First-principles data

bare Ta(110), O atom (in C2H5O; bonded to C, and to 3 Ta of the surface) of reacted EtOH (split into C2H5O (on Ta) and H (on Ta)), coverage 0.81 per nm² by RPBE ΔSCF on r2SCAN+rVV10 geometries (remark: other products may be lower) => O 1s binding energy (referenced to the Fermi level, calibrated to one measured line) 532.32 eV
Rh(SiH3)⁻ + CO⁺ ion-pair channel of gas-phase Rh(SiH3)(CO) under electron impact by ωB97M-V//ωB97X-D3(BJ) (remark: not checked against measurements) => thermodynamic threshold energy at 0 K 14.75 eV
adsorbed H2S on the hydroxylated (-111) surface of monoclinic ZrO2, with 4.5 bridging OH groups per nm², molecularly adsorbed at 0.75 per nm² by rev-vdW-DF2//r2SCAN+rVV10 (remark: not checked against measurements; at best metastable, as a reacted form is lower in r2SCAN+rVV10) => adsorbate binding energy E_b (more negative = stronger binding) -0.63 eV
polar orthorhombic (Pca21) HfO2 with Mg on 3.12% of the cation sites and compensating vacancies on 1.56% of the O sites, (111) film at 0% biaxial strain, one quasi-random Hf31MgO63 cell, uniform polarization reversal with the polar and spacer layers swapping roles by r2SCAN+rVV10 => average displacement of the anions with respect to the cations 0.550 Å, average dynamical charge per anion along the switching path -1.95 e
native oxide of Co metal (wurtzite CoO(0001) model, 5.7 bridging OH groups per nm²), reaction HfCp(OMe)3 → Hf(C5H5)(OMe)2* + OMe* (HfCp(OMe)3 = (cyclopentadienyl)trimethoxohafnium), 1.40 nm² supercell, gas pressure 10 Pa by transition-state theory on rev-vdW-DF2//r2SCAN+rVV10 (remark: this method missed its lab check on sticking probabilities; includes a rearrangement of the surface; other bonds change too; the saddle may be that of another motion; this method nearly closes the oxide's gap; with estimated vibrations) => decadic logarithm of the rate coefficient in s⁻¹ for reaction out of the adsorbed state at 250 °C 11.2
an S vacancy near the interface of amorphous Al2O3 on monolayer MoS2, 1.5 Å into the monolayer MoS2 from interface 2, at a site bonded to 3 Mo by HSE06+D3(BJ) (remark: one site in one model; this method missed its lab check) => vertical level above valence band of monolayer MoS2 (charge +1 to 0) 0.34 eV, structural relaxation energy after vertical charging, q = +1 to q = 0 0.21 eV, mass-weighted atomic displacement on charge capture or emission, ΔQ (+1/0) 5.8 amu^½ Å
amorphous mixed oxide of indium, gallium and zinc in the atomic proportions 2:1:1, O atom (bonded to 1 In, 1 Ga and 1 Zn; 3.07 Å from the defect) at an O vacancy (charge +2; the missing O was bonded to 2 In, 1 Ga and 1 Zn; nearest metals In at 2.1 Å, Zn at 2.4 Å, Ga at 2.4 Å, In at 2.7 Å and In at 3.5 Å) by LAK on r2SCAN geometries (remark: such values missed their lab check; a learned potential made the glass; the structure isn't a minimum in HSE06) => oxygen-17 quadrupolar coupling C_Q 4.74 MHz
Si(001)-(2×1) with H on the surrounding sites and one subsurface C atom right under the reaction site, reaction Ge2H6(g) → GeH3* + GeH3* (dissociative adsorption) at the two atoms of one dimer (bare Si and bare Si), 2.36 nm² slab cell by rev-vdW-DF2//r2SCAN+rVV10 (remark: r2SCAN+rVV10 missed its lab check on barriers; a lower path may exist) => activation energy from the adsorbed state 0.81 eV, transition-state energy relative to the separated reactants 0.27 eV, reverse activation barrier E_a(rev) 2.75 eV, overall activation energy, largest rise from any state to a later one 0.81 eV
GaN:Gd (8.33 cat%), layered hexagonal structure with the layers fixed flat, on a wurtzite-phase (0001) template at 0% epitaxial strain, single quasirandom Ga44Gd4N48 supercell by PBEsol (remark: not checked against measurements) => relative energy (wurtzite film = 0) 485.7 meV per formula unit
hydroxyl-terminated β-Ga2O3(010), 5.8 terminal OH and 5.8 bridging OH per nm², reaction O-H* + Sn(tBu)(NMe2)3 → O-Sn(tBu)(NMe2)2* + HNMe2 (first ligand exchange), 1.37 nm² slab cell by ωB97M-V//r2SCAN+rVV10 (remark: r2SCAN+rVV10 missed its lab check on barriers; other bonds change too) => activation energy from the adsorbed state 0.25 eV, transition-state energy relative to the separated reactants -1.12 eV, reverse barrier from the adsorbed products 0.24 eV
the gas-phase reaction Cu(hfac)2 → Cu(CF3C(O)CHCO)(hfac) + CF3, hfac: hexafluoroacetylacetonate by r2SCAN-D4//PBE0-D3(BJ) (remark: not checked against measurements) => ΔH_rxn at 298 K 306.0 kJ mol⁻¹
methylated amorphous SiO2 with 2.8 Si-CH3/nm² and 1.4 OH/nm² (model of SiOCH), tricarbonyl(1,3-cyclohexadiene)ruthenium adsorbed on a full inhibitor layer of acetic acid (bound by AcOH + OH* → C2H3O2* + H2O; 0.7 per nm²), lateral cell area: 1.45 nm² by transition-state theory on ωB97M-V//r2SCAN+rVV10 (remark: not checked against measurements; one patch of a glass that a learned potential made; the slab may have a lower form; with estimated vibrations) => decadic logarithm of the molecular desorption rate constant in s⁻¹ at 150 °C 11.9